First-principles data

AlInLaO₆Sc (No. 82); GGA-PBE (remark: doubtful: it includes the strain energy of another functional's geometry); formation enthalpy: -2.73 eV/atom